{"compound": "tetragonal CdSn4Se5", "space_group": "No. 87", "method": "PET-OMAD-S (machine-learned potential)", "remark": "without LO-TO splitting", "highest phonon wavenumber at q = 0 (without LO–TO splitting) [cm^-1]": 134}
{"compound": "hexagonal ReCo3", "space_group": "No. 194", "method": "SevenNet-0 (machine-learned potential)", "lowest Γ-point phonon frequency excluding acoustic modes (imaginary reported as negative) [cm^-1]": 68.34}